Compound  Symmetry  Functional  Calculated least direct gap [eV]
cesium platinum hydride Cs2PtH6  Fm-3m, no. 225  HSE06 hybrid DFT  4.88
KGeBrF2  P21/m, no. 11  HSE06 hybrid DFT  4.64
RbHTe  P63mc, no. 186  HSE06 hybrid DFT  3.31